Simulation summary

CH3NCH* → CH3NC* + H* on Al/Ru-terminated RuAl(110) / harmonic transition-state theory on optB88-vdW//rev-vdW-DF2 (remark: the same calculation in rev-vdW-DF2 missed its lab check on barriers) / log10 kf(200 °C) in s⁻¹: 8.0 / log10 kf(300 °C) in s⁻¹: 9.2 / log10 kf(400 °C) in s⁻¹: 10.1 / log10 of the reverse reaction rate per site in s⁻¹ at unit coverages and 300 °C: 6.8
In-Ga-Zn oxide (amorphous, 5:1:3 metal atomic ratio), Zn atom (with a share of the trapped electrons; neighbours O at 2.00, 2.02 and 2.03 Å; nearest metal Ga at 2.46 Å; 1.57 Å from the defect) at an O vacancy (charge 0; the missing O was bonded to 1 In, 1 Ga and 1 Zn; nearest metals Ga at 1.4 Å, Zn at 1.6 Å, In at 2.1 Å, Zn at 3.3 Å and Zn at 3.4 Å) / LAK ΔSCF on r2SCAN geometries (remark: not checked against measurements; a learned potential made the glass) / Zn 2p BE shift vs. mean Zn BE of the defect-free film: -0.02 eV